{"compound": "Cu2PbTiO4", "space_group": "No. 119", "system": "at 20 GPa", "method": "DFT (PBE)", "average volume per atom [Å^3/atom]": 11.6}
{"compound": "WO3", "space_group": "P4/nmm", "system": "+1.6% biaxial strain in the (001) plane", "method": "PET-MAD-S 1.6 (machine-learned potential)", "wavenumber of the lowest-lying optical phonon at the Brillouin zone centre (negative if imaginary) [1/cm]": -213.6}